DFT results

crystal; symmetry; case; method; remark; result
Rh-Co-Ni-Al compound RhCoNi4Al6; Pmm2; gold substitutional on nickel (site 4 of 4), 1/8 substitution; r²SCAN; -; substitutional energy 1.14 eV
PdNiSb; F-43m; (110) surface, 10.4 Å film; TM; doubtful: it includes the strain energy of another functional's geometry; surface energy 1.43 J/m²
Ba3Sc2ZrO9; P-3m1; -; r²SCAN; -; "a 5.921 Å; unit-cell edge length c 7.266 Å"
YSc3In2N6; P2/m; C substituting for N (next to 4 In and 2 Sc), 1 in 12; RS-DDH; -; "theoretical largest energy gap near the Fermi level 0.560 eV; theoretical energy gap between occupied and unoccupied states 0.000 eV; net magnetic moment of the simulation cell (spin only) 1 Bohr magnetons; max. atomic spin moment m_s 0.281 Bohr magnetons"